Simulation summary

When Ba₂HgPdO₄ (space group P4/mmm) is calculated with HSE, the computed band-gap energy is 0.73 eV.
When Ti₂VGeB₄ (space group P3m1) is calculated with r²SCAN, the computed band-gap energy is 0.00 eV.
We ran HSE on Cs₂AuCl₄ (space group Cmmm) and found that its computed band-gap energy is 0.95 eV.
When Mn3Ga2O8 (space group C2/m) is calculated with r²SCAN, the computed band-gap energy is 0.79 eV.
We ran GGA-PBE on K4Au3 (space group I-43d) and found that its computed band-gap energy is 0.00 eV.
We ran HSE on Tl₂Cd₃Se₄ (space group Pmc2₁) and found that its computed band-gap energy is 1.46 eV.
When MnF₃ (space group P6/m) is calculated with r2SCAN+U, the computed band-gap energy is 0.54 eV.
When Na₂WTcO₆ (space group P2₁/c) is calculated with r2SCAN+rVV10, the computed band-gap energy is 0.10 eV.
When L10 FePd (space group P4/mmm) is calculated with r²SCAN, the computed band-gap energy is 0.00 eV.
We ran HSEsol on ordered ZnSe₀.₅S₀.₅ (space group I-42d) and found that its computed band-gap energy is 2.77 eV.
When RbClO₃ (space group R3m) is calculated with r²SCAN, the computed band-gap energy is 5.67 eV.
We ran r²SCAN on CaMgNiH₄ (space group P2₁3) and found that its computed band-gap energy is 2.17 eV.